DFT results

[HSE06 hybrid DFT] NaLiCdSiS2Se2 (P1, #1): calculated band gap = 2.77 eV
[mBEEF] Y2InGe (Amm2, #38), lattice parameters set to La2InGe values: density of states within about 0.2 eV of the Fermi energy = 0.682 states/eV per atom, ⟨vF⟩ = 3.797 10⁵ m/s
[r2SCAN meta-GGA] ordered CaIn2Si1.5Ge0.5 (Cm, #8): E_f = -0.25 eV/atom
[HSE06 hybrid DFT] IrPtCu2Al4 (Cmm2, #35): calculated band gap = 0.00 eV